DFT results

crystal & space group & method & remark & energy of mixing from Nb3W and Mo3W in the Pm-3n structure [meV/atom] \\
\hline
NbMo$_2$W & No. 40 & WC & doubtful: it includes the strain energy of another functional's geometry & -28.25 \\